Computed values

Compound & System & Theory & Δz of O from the topmost clean-surface atoms (positive outward) [Å] & Shortest O–Ir distance [Å] & Minimum separation between this O and the remaining O adatoms [Å] & O Bader charge [e] \\
\hline
the transition state for diffusion of O into the stepped Ir(211) surface & the most weakly bound atom of an adsorbed layer of 15.1 O atoms/nm² (11 per cell), with the others left on the surface, between its most stable site up to 2.15 Å deep and that 2.15 to 4.3 Å deep & rev-vdW-DF2 & -2.76 & 1.96 & 3.62 & -0.82 \\